DFT results

At the unimolecular rate theory on CCSD(T)//PBE0-D3(BJ) level, gaseous Al(CH3)ClF (p = 10 Pa, p(N2) = 100 Pa) (remark: the same calculation in ωB97M-V missed its lab check on main-group rates) shows a log10 of an upper bound on the total one-step unimolecular decomposition rate in s⁻¹ (100 °C) of -31.4, a log10 of an upper bound on the total one-step unimolecular decomposition rate in s⁻¹ (200 °C) of -21.1, a log10 of an upper bound on the total one-step unimolecular decomposition rate in s⁻¹ (300 °C) of -14.5, a log10 of an upper bound on the total one-step unimolecular decomposition rate in s⁻¹ (400 °C) of -10.1 and a temperature at which an upper bound on the total one-step unimolecular decomposition rate reaches 0.01 s⁻¹ of 740 °C.
According to unimolecular rate theory on CCSD(T)//PBE0-D3(BJ), gaseous W(CH3)6 (p = 10 Pa, p(N2) = 100 Pa) (remark: the same calculation in ωB97M-V missed its lab check on main-group rates) has a log10 of an upper bound on the total one-step unimolecular decomposition rate in s⁻¹ (100 °C) of -1.9, a log10 of an upper bound on the total one-step unimolecular decomposition rate in s⁻¹ (200 °C) of 2.6, a log10 of an upper bound on the total one-step unimolecular decomposition rate in s⁻¹ (300 °C) of 5.3, a log10 of an upper bound on the total one-step unimolecular decomposition rate in s⁻¹ (400 °C) of 6.3 and a temperature at which an upper bound on the total one-step unimolecular decomposition rate reaches 0.01 s⁻¹ of 100 °C.
At the unimolecular rate theory on CCSD(T)//PBE0-D3(BJ) level, gaseous Ni(PF3)4 (p = 10 Pa, p(N2) = 100 Pa) (remark: the same calculation in ωB97M-V missed its lab check on main-group rates) shows a log10 of an upper bound on the total one-step unimolecular decomposition rate in s⁻¹ (100 °C) of -1.6, a log10 of an upper bound on the total one-step unimolecular decomposition rate in s⁻¹ (200 °C) of 3.2, a log10 of an upper bound on the total one-step unimolecular decomposition rate in s⁻¹ (300 °C) of 5.8, a log10 of an upper bound on the total one-step unimolecular decomposition rate in s⁻¹ (400 °C) of 6.5 and a temperature at which an upper bound on the total one-step unimolecular decomposition rate reaches 0.01 s⁻¹ of 95 °C.
According to unimolecular rate theory on r2SCAN-D4//PBE0-D3(BJ), gaseous SiFI3 (p = 10 Pa, p(N2) = 100 Pa) (remark: the same calculation in ωB97M-V missed its lab check on main-group rates) has a log10 of an upper bound on the total one-step unimolecular decomposition rate in s⁻¹ (100 °C) of -21.9, a log10 of an upper bound on the total one-step unimolecular decomposition rate in s⁻¹ (200 °C) of -14.3, a log10 of an upper bound on the total one-step unimolecular decomposition rate in s⁻¹ (300 °C) of -9.5, a log10 of an upper bound on the total one-step unimolecular decomposition rate in s⁻¹ (400 °C) of -6.3 and a temperature at which an upper bound on the total one-step unimolecular decomposition rate reaches 0.01 s⁻¹ of 610 °C.